Calculated properties

We ran PET-OMAD-S (machine-learned potential) on PdBiTe (P213) and found that its volume is 25 Å³ per atom.
When a 2D sheet of trigonal HgGaTeI (P3m1) (1-layer slab) is calculated with r2SCAN+D3(BJ), the cleavage energy is 0.2 J/m².
When the Cl_Te defect (site 6 of 7) in rhombohedral Mg2Cd5Te7 (R3m) (1-in-21 replacement) is calculated with HSE06, the calculated widest gap near the Fermi level is 1.219 eV and the calculated gap between filled and empty levels is 0.000 eV.
We ran r2SCAN on the V_Ti (q = 0) defect (next to 3 C and 3 N) in rhombohedral Hf2Ti2CN3 (R3m) (supercell size: 32 atoms) and found that its mean outward shift of the defect site's first shell of neighbours is 0.092 Å and its largest shift of a host atom is 0.118 Å.